{"formula": "slab model of the orthorhombic Pca21 ZrO2 (010) surface (free-standing, 4 cation layers)", "case": "polar axis [001], F-substituted surfaces, 2 O per 27 Å² on each face exchanged for 2 F apiece", "xc": "r²SCAN+rVV10", "remark": "not checked against measurements; it may have no barrier to the lower form; only metastable", "projection of the mid-slab polar displacement onto its bulk direction, normalized by the bulk magnitude [%]": 115, "magnitude of the in-plane relative cation–anion displacement in the middle of the slab [angstrom]": 0.332, "out-of-plane cation–anion polar displacement magnitude δ⊥ at the film center [angstrom]": 0.023}
{"formula": "slab model of the orthorhombic Pca21 Hf0.5Zr0.5O2 (111) surface (free-standing, 3 cation layers)", "case": "4 H2O adsorbed for every 45 Å² of each face, alternately stacked Hf and Zr planes, polar direction parallel to c", "xc": "r²SCAN+rVV10", "remark": "not checked against measurements", "projection of the mid-slab polar displacement onto its bulk direction, normalized by the bulk magnitude [%]": 76, "magnitude of the in-plane relative cation–anion displacement in the middle of the slab [angstrom]": 0.218, "out-of-plane cation displacement relative to the anions at the slab centre (towards the positive face) [angstrom]": 0.065}
{"formula": "slab model of the orthorhombic Pca21 HfO2 (100) surface (free-standing, 2 cation layers)", "case": "polar axis [001], F-substituted surfaces, 2 O per 25 Å² on each face exchanged for 2 F apiece", "xc": "r²SCAN+rVV10", "remark": "not checked against measurements", "projection of the mid-slab polar displacement onto its bulk direction, normalized by the bulk magnitude [%]": 102, "magnitude of the in-plane relative cation–anion displacement in the middle of the slab [angstrom]": 0.293, "out-of-plane cation–anion polar displacement magnitude δ⊥ at the film center [angstrom]": 0.000}